| crystal | case | functional | result |
|---|---|---|---|
| first transition state in the aqueous cleavage of the Si-N bond of Si(NHSiH3)2(OH)-NHSiH3 (a cluster model of silicon nitride) by water (helped by ethylenediamine) | 3 further explicit waters, etchant at 1 mol/L, associative path; at this point: Si-O forms | ωB97M-V/SMD//B3LYP-D4 | Si-N Wiberg bond order (bond to the leaving group) 0.77; intrinsic atomic orbital (IAO) charge on the Si center 1.76 e; IAO charge q(N) of the leaving atom -1.18 e; Si-O Wiberg bond order (forming bond) 0.15 |
| second transition state in the aqueous cleavage of the Si-N bond of Si(OSiH3)(NH2)2-NHSiH3 (a cluster model of silicon oxynitride) by HF with H3O⁺ | 3 further explicit waters, etchant at 1 mol/L, its parts already together, associative path; at this point: 2 H transfers | ωB97M-V/SMD//B3LYP-D4 | Si-N Wiberg bond order (bond to the leaving group) 0.79; intrinsic atomic orbital (IAO) charge on the Si center 1.80 e; IAO charge q(N) of the leaving atom -1.18 e |
| transition state 3 for aqueous-phase rupture of the Si–N bond by H₃PO₄ in a Si(NHSiH₃)₃-NH₂ cluster representing silicon nitride | 3 further explicit waters, etchant at 1 mol/L, associative path; at this point: Si-N breaks | ωB97M-V/SMD//B3LYP-D4 | Si-N Wiberg bond order (bond to the leaving group) 0.10; intrinsic atomic orbital (IAO) charge on the Si center 1.79 e; IAO charge q(N) of the leaving atom -0.85 e |
| the first transition state in the aqueous cleavage of the Si-N bond of Si(NH2)2(OH)-NHSiH3 (a cluster model of silicon nitride) by H2O2 (keeping its O-O bond) | 3 further explicit waters, etchant at 1 mol/L, associative path; at this point: Si-O forms | ωB97M-V/SMD//B3LYP-D4 | Si-N Wiberg bond order (bond to the leaving group) 0.74; intrinsic atomic orbital (IAO) charge on the Si center 1.79 e; IAO charge q(N) of the leaving atom -1.20 e; Si-O Wiberg bond order (forming bond) 0.18 |
| the second intermediate in the aqueous cleavage of the Si-N bond of Si(NHSiH3)2F-NHSiH3 (a cluster model of silicon nitride) by NH2OH (by its O) | 3 further explicit waters, etchant at 1 mol/L, associative path; at this point: adduct | ωB97M-V/SMD//B3LYP-D4 | Si-N Wiberg bond order (bond to the leaving group) 0.79; intrinsic atomic orbital (IAO) charge on the Si center 1.78 e; IAO charge q(N) of the leaving atom -1.16 e; Wiberg bond order of the new Si–O bond 0.54 |
| the first intermediate in the aqueous cleavage of the Si-N bond of Si(OSiH3)2(NH2)-NHSiH3 (a cluster model of silicon oxynitride) by F⁻ | 3 further explicit waters, etchant at 1 mol/L, associative path; at this point: adduct | ωB97M-V/SMD//B3LYP-D4 | Si-N Wiberg bond order (bond to the leaving group) 0.75; intrinsic atomic orbital (IAO) charge on the Si center 1.80 e; IAO charge q(N) of the leaving atom -1.18 e; Wiberg bond order of the new Si–F bond 0.42 |
| third intermediate in the aqueous cleavage of the Si-N bond of SiF3-NHSi(OH)3 (a cluster model of silicon nitride) by HF with H3O⁺ | 3 further explicit waters, etchant at 1 mol/L, its parts already together, associative path; at this point: adduct | ωB97M-V/SMD//B3LYP-D4 | Si-N Wiberg bond order (bond to the leaving group) 0.44; intrinsic atomic orbital (IAO) charge on the Si center 1.98 e; IAO charge q(N) of the leaving atom -0.97 e; Wiberg bond order of the new Si–O bond 0.41 |
| the first intermediate in the aqueous cleavage of the Si-N bond of SiF2-NH in the ring SiF2NH(SiH2NH)2 (a cluster model of silicon nitride) by water | 3 further explicit waters, in pure water, associative path; at this point: adduct | ωB97M-V/SMD//B3LYP-D4 | Si-N Wiberg bond order (bond to the leaving group) 0.76; intrinsic atomic orbital (IAO) charge on the Si center 1.89 e; IAO charge q(N) of the leaving atom -1.20 e; Wiberg bond order of the new Si–O bond 0.35 |
| transition state of the second step of aqueous silicon–nitrogen bond cleavage by H₃PO₄ in the silicon nitride model compound Si(OH)F₂–NHSiH₃ | 3 further explicit waters, etchant at 1 mol/L, associative path; at this point: H transfer | ωB97M-V/SMD//B3LYP-D4 | Si-N Wiberg bond order (bond to the leaving group) 0.65; intrinsic atomic orbital (IAO) charge on the Si center 1.93 e; IAO charge q(N) of the leaving atom -1.11 e |
| transition state of the second step of aqueous silicon–nitrogen bond cleavage by HF in the silicon nitride model compound Si(NHSiH₃)₂(NH₂)–NHSiH₃ | 3 further explicit waters, etchant at 1 mol/L, associative path; at this point: 2 H transfers | ωB97M-V/SMD//B3LYP-D4 | Si-N Wiberg bond order (bond to the leaving group) 0.51; intrinsic atomic orbital (IAO) charge on the Si center 1.75 e; IAO charge q(N) of the leaving atom -0.95 e |
| the third transition state in the aqueous cleavage of the Si-N bond of Si(OH)2F-NHSiH3 (a cluster model of silicon nitride) by HF2⁻ | 3 further explicit waters, etchant at 1 mol/L, associative path; at this point: Si-N breaks | ωB97M-V/SMD//B3LYP-D4 | Si-N Wiberg bond order (bond to the leaving group) 0.22; intrinsic atomic orbital (IAO) charge on the Si center 1.98 e; IAO charge q(N) of the leaving atom -0.98 e |
| second activated complex formed as HF splits the silicon–nitrogen bond of Si(OH)₃-N(CH₃)₂ (a cluster mimicking SiCN) in aqueous solution | 3 further explicit waters, etchant at 1 mol/L, associative path; at this point: Si-N breaks and H transfer | ωB97M-V/SMD//B3LYP-D4 | Si-N Wiberg bond order (bond to the leaving group) 0.09; intrinsic atomic orbital (IAO) charge on the Si center 1.97 e; IAO charge q(N) of the leaving atom -0.51 e |